BC<sub>2</sub>N (P222<sub>1</sub>, no. 17), at 2 GPa
functional: HSE06@PBE
computed electronic band gap: 3.4 eV
observed: BC2N (phase not stated) at ambient pressure: band gap 2.0 eV

Pb2ZrTiO6 (P4/mmm)
functional: revPBE
computed electronic band gap: 2.2 eV

PbSi<sub>2</sub>N<sub>4</sub> (Imma, no. 74)
functional: PBEsol+D3
remark: doubtful: the gap is so narrow that the bands may be crossed or inverted
computed electronic band gap: 0.1 eV

Bi<sub>2</sub>Se<sub>3</sub>, sheet
functional: HSE06 hybrid DFT
computed electronic band gap: 1.5 eV

ZrO<sub>2</sub> (I4<sub>1</sub>/amd, no. 141), using the TiO<sub>2</sub> cell parameters
functional: PBE0
computed electronic band gap: 6.5 eV
observed: unstrained ZrO2 (monoclinic, P21/c): band gap 5.83 eV (direct)

NaAgClBr (R3m), -1.5% biaxial strain in the (0001) plane
functional: RPBE
computed electronic band gap: 2.5 eV

wurtzite BeO, +0.5% (0001) biaxial strain
functional: DFT (PBEsol)
computed electronic band gap: 7.4 eV
observed: unstrained BeO (P63mc): band gap 10.6 eV

ordered AlP<sub>0.5</sub>As<sub>0.5</sub> (P3m1, no. 156)
functional: PBE+D3(BJ)
computed electronic band gap: 1.3 eV

CoCs<sub>2</sub>SiO<sub>4</sub> (Cmc2<sub>1</sub>, no. 36), spin-polarized, FM
functional: DFT (PBEsol)
remark: doubtful
computed electronic band gap: 0.7 eV

antifluorite Na<sub>2</sub>O
functional: DFT-LDA
computed electronic band gap: 2.2 eV

Nb (Im-3m, no. 229)
functional: revTPSS
computed electronic band gap: 0.0 eV
observed: band gap 0 eV (a metal, no gap)

KLaHf2Se6 (P4/mmm)
functional: WC
remark: doubtful: so small a gap may close between the k-points
computed electronic band gap: 0.0 eV

Bi<sub>6</sub>Te<sub>5</sub>Se (P3m1, no. 156)
functional: DFT-LDA
remark: doubtful: the gap is so narrow that the bands may be crossed or inverted
computed electronic band gap: 0.1 eV

Nb<sub>2</sub>Ag<sub>2</sub>O<sub>3</sub>Se<sub>3</sub> (R3, no. 146)
functional: WC
computed electronic band gap: 0.0 eV

baddeleyite-type TiO<sub>2</sub> (P2<sub>1</sub>/c, no. 14), -1% (010) biaxial strain
functional: HSE03
computed electronic band gap: 3.3 eV
observed: unstrained TiO2 (phase not stated): band gap 3.05 eV (above 800 K)

Al<sub>8</sub>Ni<sub>7</sub>Co (Pmmm, no. 47), +1% (001) biaxial strain
functional: DFT (PBEsol)
computed electronic band gap: 0.0 eV

YSeH (P-6m2, no. 187), under uniaxial strain of -2.4% in the [11-20] direction
functional: GW (G0W0 from PBE)
computed electronic band gap: 2.5 eV

GaBAsSb (Pmm2, no. 25), using the InBAsSb cell parameters
functional: r²SCAN+rVV10
computed electronic band gap: 0.0 eV

AlIn<sub>7</sub>P<sub>2</sub>As<sub>6</sub> (Pm, no. 6), at 6 GPa
functional: HSE03
computed electronic band gap: 1.1 eV

Ge<sub>2</sub>HfSnO<sub>6</sub> (I4mm, no. 107), at 6 GPa
functional: DFT (PBE)
computed electronic band gap: 1.6 eV

Zn4S3Se (R-3m), at 1.5 GPa
functional: WC
computed electronic band gap: 0.0 eV

SnGeSi<sub>2</sub>O<sub>8</sub> (Pmmm, no. 47), under uniaxial strain of +1% in the [010] direction
functional: revPBE+D3(BJ)
computed electronic band gap: 2.0 eV

TaSbO5 (Pm), +0.8% biaxial strain in the (100) plane
functional: HSE06@PBE
computed electronic band gap: 3.1 eV

Al<sub>2</sub>BiLaO<sub>6</sub> (P4<sub>2</sub>/mcm, no. 132)
functional: r²SCAN0
computed electronic band gap: 5.3 eV

NbTaNa<sub>2</sub>O<sub>6</sub> (R-3, no. 148)
functional: DFT (PBE)
computed electronic band gap: 2.3 eV

CdZn<sub>2</sub>Se<sub>3</sub> (Cmc2<sub>1</sub>, no. 36)
functional: HSE06@PBE
computed electronic band gap: 2.0 eV

GaAuMn<sub>6</sub>C<sub>2</sub> (P4/mmm, no. 123)
functional: DFT (PBE)
computed electronic band gap: 0.0 eV

Mg<sub>3</sub>PAs (Cmme, no. 67)
functional: HSE06 hybrid DFT
computed electronic band gap: 1.1 eV

SnO2 (P21/c), on the lattice of TiO2
functional: RPBE
computed electronic band gap: 2.4 eV
observed: SnO2 (P42/mnm): band gap 3.7 eV (n-type)

TiHfPb<sub>2</sub>O<sub>6</sub> (I4mm, no. 107), at 5 GPa
functional: DFT (PBEsol)
computed electronic band gap: 2.3 eV

TiBaO<sub>3</sub> (Amm2, no. 38)
functional: GW (G0W0 from PBEsol)
computed electronic band gap: 3.8 eV
observed: TiBaO3 (tetragonal perovskite): band gap 3.2 eV (approximate value)

Ru2Si5 (P4/mmm), on the lattice of Fe2Si5
functional: DFT (PBE)
computed electronic band gap: 0.0 eV